| Formula | Symmetry | Functional | Result |
|---|---|---|---|
| In2USnCl8 | P-1 | r2SCAN+rVV10 | In 5s PDOS per atom integrated over occupied states 1.9; barycentre of the filled part of the In 5s band referenced to the valence band edge Ev -2.36 eV; In 5p PDOS per atom integrated over occupied states 0.8; U 6d PDOS per atom integrated over occupied states 2.1; U 5f PDOS per atom integrated over occupied states 2.8; barycentre of the filled part of the U 5f band referenced to the valence band edge Ev -0.87 eV |
| Rh2SiAs | Pmc2_1, no. 26 | r²SCAN | Rh 4d PDOS per atom integrated over occupied states 8.3; band center ε_4d − EF of occupied Rh states -3.33 eV; Si 3p PDOS per atom integrated over occupied states 2.6; band center ε_3p − EF of occupied Si states -4.21 eV; As 4s PDOS per atom integrated over occupied states 1.6; band center ε_4s − EF of occupied As states -12.33 eV |
| LaPt2Al2 | P4/nmm, no. 129 | r²SCAN | La 5d PDOS per atom integrated over occupied states 2.1; band center ε_5d − EF of occupied La states -2.66 eV; La 4f PDOS per atom integrated over occupied states 0.2; band center ε_4f − EF of occupied La states -2.16 eV; Pt 5d PDOS per atom integrated over occupied states 9.0; band center ε_5d − EF of occupied Pt states -3.79 eV |
| monoclinic double perovskite Sr2CrSbO6 | C2/m, no. 12 | r2SCAN+U | O 2p PDOS per atom integrated over occupied states 5.2; barycentre of the filled part of the O 2p band referenced to the valence band edge Ev -2.85 eV |
| Ba3F8 | Cm, no. 8 | r²SCAN | Ba 5p PDOS per atom integrated over occupied states 5.9; barycentre of the filled part of the Ba 5p band referenced to the valence band edge Ev -8.49 eV; F 2p PDOS per atom integrated over occupied states 5.6; barycentre of the filled part of the F 2p band referenced to the valence band edge Ev -1.25 eV |
| Fe2CrSe4 | P-1 | r²SCAN | Fe 3d PDOS per atom integrated over occupied states 6.3; barycentre of the filled part of the Fe 3d band referenced to the valence band edge Ev -3.87 eV; Cr 3d PDOS per atom integrated over occupied states 4.7; barycentre of the filled part of the Cr 3d band referenced to the valence band edge Ev -2.54 eV; Se 4p PDOS per atom integrated over occupied states 4.7; barycentre of the filled part of the Se 4p band referenced to the valence band edge Ev -3.39 eV |
| C11H12N2O3S | P-1 | r2SCAN+rVV10 | C 2p PDOS per atom integrated over occupied states 2.6; barycentre of the filled part of the C 2p band referenced to the valence band edge Ev -5.79 eV; H 1s PDOS per atom integrated over occupied states 0.6; barycentre of the filled part of the H 1s band referenced to the valence band edge Ev -6.24 eV; O 2p PDOS per atom integrated over occupied states 4.3; barycentre of the filled part of the O 2p band referenced to the valence band edge Ev -4.66 eV |
| Ca2CoIrO6 | P2_1/c, no. 14 | r2SCAN+U | Co 3d PDOS per atom integrated over occupied states 7.1; barycentre of the filled part of the Co 3d band referenced to the valence band edge Ev -2.94 eV; Ir 5d PDOS per atom integrated over occupied states 6.1; barycentre of the filled part of the Ir 5d band referenced to the valence band edge Ev -5.03 eV; O 2p PDOS per atom integrated over occupied states 5.1; barycentre of the filled part of the O 2p band referenced to the valence band edge Ev -3.04 eV |